Computed values

| compound | system | method | remark | result |
|---|---|---|---|---|
| amorphous MoO3 with 4.1 OH per nm² (a model of molybdenum's native oxide), carrying the product of O-H* + Ru(EtCp)2 → O-Ru(EtCp)* + EtCpH | reaction Ru(EtCp)* + H2 → RuH(EtCp)* + H* (with that H on an atom that held the fragment), in-plane cell area 1.46 nm², pressure of the gas 10 Pa | transition-state theory on rev-vdW-DF2//r2SCAN+rVV10 | not checked against measurements; from a constrained structure, not a true saddle; one patch of a glass that a learned potential made; the reference surface relaxed to a lower form; with estimated vibrations | Arrhenius activation energy of the reaction from the adsorbed state (250 °C) 0.79 eV; log10 of the rate constant of the reaction from the adsorbed state in s⁻¹ (250 °C) 3.4; log10 of the reverse rate constant in s⁻¹ (250 °C) 7.8; log10 of the forward rate per site in s⁻¹, ignoring the reverse reaction (250 °C) -3.9 |
| amorphous HfO₂ surface bearing 6.7 OH groups per nm² | reaction O-H* + Hf(NMe2)4 → O-Hf(NMe2)3* + HNMe2 (Hf(NMe2)4 = tetrakis(dimethylamido)hafnium) at a full inhibitor layer of butyltrihydroxysilane (bound by Si(nBu)(OH)3 + OH* → SiC4H11O3* + H2O; 4.2 per nm²), less one molecule per cell,, in-plane cell area 1.19 nm², pressure of the gas 10 Pa | transition-state theory on HSE06-D3(BJ)//r2SCAN+rVV10 | not checked against measurements; one patch of a glass that a learned potential made; the inhibitors move aside, over an unknown barrier; the reference layer relaxed to a lower form; with estimated vibrations | log10 of the rate constant of the reaction from the adsorbed state in s⁻¹ (250 °C) -21.0 |